Ba2HfSnO6 (space group #225); DFT-r2SCAN; effective longitudinal optical phonon frequency 63 meV
ordered Sr0.5Ca1.5Sn (space group #26); DFT-r2SCAN; effective longitudinal optical phonon frequency 18 meV
Mg3BN3 (space group #176); DFT-r2SCAN; effective longitudinal optical phonon frequency 80 meV
InZr2(PO4)3 (space group #167); DFT-r2SCAN; effective longitudinal optical phonon frequency 45 meV
CdAl4As4S (space group #160); DFT-r2SCAN; effective longitudinal optical phonon frequency 41 meV
La2ZnSe4 (space group Fd-3m); r2SCAN+rVV10 and r2SCAN; effective longitudinal optical phonon frequency 24 meV
Zn2GeSe4 (space group #82); DFT-r2SCAN; effective longitudinal optical phonon frequency 27 meV
6H-RbMgH3; DFT-r2SCAN; effective longitudinal optical phonon frequency 122 meV
K3NaW2O8 (space group C2/c); DFT-r2SCAN; effective longitudinal optical phonon frequency 31 meV
CaYBiSe4 (space group P2/m); r2SCAN+rVV10 and r2SCAN; effective longitudinal optical phonon frequency 24 meV
ScPSe2S2 (space group #2); r2SCAN+rVV10 and r2SCAN; effective longitudinal optical phonon frequency 36 meV
SrSc2S4 (space group #62); DFT-r2SCAN; effective longitudinal optical phonon frequency 44 meV
LiBeP (space group #129); DFT-r2SCAN; effective longitudinal optical phonon frequency 54 meV
HfTeSe4 (space group #12); r2SCAN+rVV10 and r2SCAN; effective longitudinal optical phonon frequency 21 meV
Y2MgS4 (space group #36); DFT-r2SCAN; effective longitudinal optical phonon frequency 41 meV
ordered Mg2Ge0.5Si0.5 (space group #123); DFT-r2SCAN; effective longitudinal optical phonon frequency 38 meV
Li3LaAs2 (space group #164); DFT-r2SCAN; effective longitudinal optical phonon frequency 28 meV
IrSiTe (space group #14); DFT-r2SCAN; effective longitudinal optical phonon frequency 37 meV
MoSeS (space group P-3m1); r2SCAN+rVV10 and r2SCAN; effective longitudinal optical phonon frequency 35 meV
BiAl2Se4 (space group #126); r2SCAN+rVV10 and r2SCAN; effective longitudinal optical phonon frequency 23 meV
Bi6O8S (space group R-3); DFT-r2SCAN; effective longitudinal optical phonon frequency 44 meV
Mo3Te2Se4 (space group #156); r2SCAN+rVV10 and r2SCAN; effective longitudinal optical phonon frequency 32 meV
In2Se3 (space group #109); r2SCAN+rVV10 and r2SCAN; effective longitudinal optical phonon frequency 20 meV
rock-salt BaSe (space group #225); r2SCAN+rVV10 and r2SCAN; effective longitudinal optical phonon frequency 22 meV